First-principles data

DFT (r2SCAN) run on MgInF5 (space group Immm) finished: median energy of the optical transitions = 13.85 eV
revTPSS run on In4GaP3As2 (space group #44) finished: median energy of the optical transitions = 3.822 eV
HSE06+BSE run on ZnLuAlSe4 (space group I-4), at 4 GPa finished: median energy of the optical transitions = 4.936 eV
r2SCAN+rVV10 run on InB3N2P2 (space group Pmm2), +1.5% biaxial strain in the (010) plane finished: median energy of the optical transitions = 2.323 eV, energy relative to the unstrained cell = 10.90 meV/atom, mean in-plane stress, positive in tension = 8.186 GPa
optPBE-vdW run on Si (space group #96) finished: median energy of the optical transitions = 2.918 eV
DFT (r2SCAN) run on LiNbCoAl (space group #216), uniaxially strained by -1.6% along [110] finished: median energy of the optical transitions = 2.344 eV, energy relative to the unstrained cell = 2.578 meV/atom, uniaxial stress, positive in tension = -4.235 GPa
DFT (r2SCAN) run on Sr2HfTiO6 (space group #123), under 7.5 GPa finished: median energy of the optical transitions = 8.150 eV
TASK run on NaCdF3 (space group #161), uniaxially strained by +2% along [11-20] finished: median energy of the optical transitions = 16.48 eV
r2SCAN-L run on Ni2In-type SrF2 (space group #194), under 12 GPa finished: median energy of the optical transitions = 14.29 eV
DFT (r2SCAN) run on CaCu2GeS4 (space group #121) finished: median energy of the optical transitions = 5.407 eV
DFT (r2SCAN) run on LaSeO (space group #64) finished: median energy of the optical transitions = 5.799 eV
rev-vdW-DF2 run on orthorhombic SiS2 (space group #72), -4.5% (010) biaxial strain, out-of-plane dimension fixed (remark: doubtful: it relaxed to a cell whose proportions differ from the given one's by over 8%) finished: median energy of the optical transitions = 6.938 eV, energy relative to the unstrained cell = 24.10 meV/atom, mean in-plane stress, positive in tension = -3.686 GPa
TASK run on VNO5 (space group P4/nmm) finished: median energy of the optical transitions = 6.322 eV
DFT (r2SCAN) run on AlBiO3 (space group #12), (001) plane strained biaxially by +1% finished: median energy of the optical transitions = 6.957 eV, energy relative to the unstrained cell = 1.095 meV/atom, mean in-plane stress, positive in tension = 1.690 GPa
DFT (r2SCAN) run on NaCuSe (space group #67), +2% (001) biaxial strain, out-of-plane dimension fixed (remark: doubtful: it relaxed to a cell whose proportions differ from the given one's by over 8%) finished: median energy of the optical transitions = 5.249 eV, energy relative to the unstrained cell = 3.654 meV/atom, mean in-plane stress, positive in tension = 1.152 GPa
TASK run on Mg4ZnHgAs4 (space group #156), uniaxially strained by -4.5% along [0001] finished: median energy of the optical transitions = 4.591 eV